Computed values

Compound & Space group & System & Functional & Remark & Result \\
\hline
gaseous (allyl)(cyclopentadienyl)palladium (PdCp(allyl)) & - & C atom (bonded to H, 2 C and Pd; C-C 1.42 Å, C-Pd 2.06 Å), isolated molecule & r²SCAN+rVV10 & - & r(C-H) 1.08 angstrom \\
β-Ga2O3 & C2/m & Mg on Ga's site, charge 0, spin 1/2, on the Ga site with 6 O at a mean 2.00 Å, about C1 symmetry, nucleus: Ga with 4 O at 1.81 to 1.92 Å, 1.92 Å from the atom with the most spin & r²SCAN on HSE06 geometries & the isotropic part lacks core polarization; in a test radical the isotropic part was over 25% off the all-electron value & ⁶⁹Ga isotropic hyperfine coupling -75.2 MHz; b(⁶⁹Ga) (axial hf term, A∥ = a + 2b) 1.86 MHz \\
clean GaN(10-10) surface & - & In atom (in CH3In; bonded to C, and to N and Ga of the surface) of reacted InMe3 (split into CH3In (on Ga and N), CH3 (on N) and CH3 (on Ga)), coverage 1.01 × 10¹⁴ cm⁻² & PBEsol ΔSCF on r²SCAN+rVV10 geometries & not checked against measurements; other products may be lower & In 3d5/2 BE shift (ref. In with 3 C neighbors in InMe3 gas) -0.62 eV \\
SiO2(101) (α-cristobalite, OSiMe3: 2.4 nm⁻², OH: 2.4 nm⁻²) & - & C atom (bonded to 3 H and Al; one of 2 alike) of intact adsorbed AlMe2Cl, coverage 0.61 × 10¹⁴ cm⁻² & r²SCAN+rVV10 & one of several forms of this termination & smallest bonded C–H distance 1.09 angstrom; longest C–H bond length 1.10 angstrom; r(C-Al) 1.96 angstrom; height along the surface normal, measured from the adsorbate-free slab's topmost heavy atom -0.6 angstrom \\
Σ5 (001) twist grain boundary in bcc Mo & - & - & PBEsol + Landauer transport & the same calculation in r2SCAN missed its lab check & RA 1.07 fΩ m²; 1 − T̄ (T̄ = mean electron transmission probability) 57.7 %; specific Landauer conductance (per unit area) 0.5391 ×10¹⁵ S/m² \\
pair of neutral Na and Re atoms in vacuum & - & lab energies for Re on stationary Na, classical scattering off the repulsive wall of the lowest electronic state found & scalar-relativistic r²SCAN & not checked against measurements & Sn(E = 910 eV) 646 eV Å²; Sn(E = 2730 eV) 1140 eV Å²; Sn(E = 9100 eV) 1960 eV Å²; Sn(E = 27299 eV) 2950 eV Å² \\
gaseous ZnH(OMe) & - & name: hydrido(methoxo)zinc & ωB97X-D3(BJ) & - & Hirshfeld partial charge on zinc 0.50 e; Hirshfeld charge of the monatomic H ligand on the Zn center -0.14 e; methoxy group Hirshfeld charge q(OMe) -0.35 e \\
amorphous indium zinc oxide (In:Zn = 5:1 in atomic ratio) with interstitial oxygen & - & at a site where it relaxes in charge state 0 to a peroxide ion, with O–In bonds of 2.11 and 2.17 Å on one O and 2.12 and 2.16 Å on the other & HISS & a learned potential made the glass; not checked against measurements, and a related check on crystals missed; a single hole may be bound too weakly; one site in one model; includes a lasting rearrangement of the glass; a lower form of another sort isn't counted & acceptor level (0/-) below Ec 0.08 eV; double acceptor level (-/2-) below Ec 1.81 eV; acceptor ionization energy (0/-) 2.85 eV; double acceptor level (-/2-) above Ev 1.12 eV \\